trigonal InAlN₂ (P3m1), V_In× (site 1 of 3), 36-atom cell, μi = μi(pure element)
functional: DFT (PBEsol)
E_f: 5.9 eV

WMoSeTe3 (P3m1), neutral W-on-Mo antisite, 24-atom cell, from the pure elements
functional: rev-vdW-DF2
E_f: 0.5 eV

tetragonal Ni₃Al₅ (P4/mmm), Hᵢ×, 32-atom supercell, Al-rich conditions
functional: PET-OMAD-S (machine-learned potential)
E_f: 0.5 eV

Al5BN4P2 (P3m1), neutral B interstitial, 36-atom cell, from the pure elements
functional: revTPSS
remark: doubtful: it includes the strain energy of another functional's geometry
E_f: 0.7 eV

trigonal WMo₃N₄ (P3̄m1), V_N× (next to 3 Mo and 3 W), 32-atom cell, μi = μi(pure element)
functional: MACE-MPA-0 (machine-learned potential)
E_f: 1.4 eV

tetragonal zirconium silicon sulfide (ZrSiS) (P4/nmm), V_Si×, 24-atom cell, μi = μi(pure element)
functional: LAK
remark: doubtful: it includes the strain energy of another functional's geometry
E_f: 1.8 eV

15R-zinc sulfide, V_S× (site 3 of 5), 40-atom supercell, S-rich conditions
functional: PET-MAD-S 1.6 (machine-learned potential)
E_f: 4.0 eV

SnSi3C4 (P-43m), neutral Sn-on-Si antisite, 64-atom cell, from the pure elements
functional: r²SCAN+D3(BJ)
E_f: 2.4 eV

monoclinic CoC₂N₂S₂ (C2/m), V_N×, 28-atom cell, μi = μi(pure element)
functional: r²SCAN+rVV10
remark: doubtful
E_f: 1.9 eV

monoclinic AlB₅As₆ (Pm), V_As× (site 4 of 6), 24-atom cell, μi = μi(pure element)
functional: DFT (PBE)
remark: doubtful: it includes the strain energy of another functional's geometry
E_f: 1.6 eV

tetragonal ScGe₂NbO₈ (I4̄), V_Ge× (site 1 of 2), 24-atom cell, μi = μi(pure element)
functional: DFT (PBEsol)
E_f: 10.9 eV

orthorhombic Ge₃Si₅ (Amm2), V_Ge× (site 1 of 2), 32-atom supercell, Ge-rich conditions
functional: DFT (PBEsol)
remark: doubtful
E_f: 3.2 eV